Simulation summary

* 6H-SiC [P6_3mc, no. 186], uniaxial strain ε = -1.5% along [0001]: PBE0@PBE calculated band gap 3.49 eV; vs experiment: unstrained SiC (6H, P63mc): band gap = 3.0 eV (indirect)
* W3Mo [P42/mmc]: DFT (PBEsol) phonon-limited resistivity at 300 K 15.1 μΩ cm